CdSeTeZn(11-20) (space group R3m), 8.8 Å film; WC; calculated smallest direct gap 1.654 eV